Compound	Space group	Case	Method	Remark	Result
monoclinic rubidium tantalate	#12	N substituting for O (NO) (site 2 of 4), x_N = 8.33%	PBE	-	net spin moment of the cell 1 μB; largest spin moment on one atom 0.818 μB
rhombohedral Al3NO3	#166	neutral N monovacancy (VN), simulation box of 56 atoms	PBE+D3	-	net spin moment of the cell 1 μB; largest spin moment on one atom 0.088 μB
rhombohedral ordered Hg0.4Zn0.6S	#160	(11-20) slab, 5.9 Å slab	HSEsol	-	electron affinity 3.9 eV
rutile-type vanadium(II) fluoride	-	-	LDA+U	-	largest spin moment on one atom 2.758 μB
2H-tungsten diselenide	#194	neutral antisite Se on the W sublattice (SeW), supercell of 24 atoms, under tungsten-rich conditions	LDA	doubtful: it includes the strain energy of another functional's geometry	formation energy 5.7 eV
tetragonal barium manganese arsenide	#139	-	AM05	not the ground state	magnetic moment 0.8 μB/atom
θ-TaN	P-6m2	(11-20) surface, 10.2 Å film	PBEsol	-	density of states within about 0.2 eV of the Fermi level 0.419 states/eV per atom
monoclinic ordered Zr0.5Ti0.5Si2	#11	(010) slab, 3.6 Å slab	PBE	-	density of states within about 0.2 eV of the Fermi level 0.516 states/eV per atom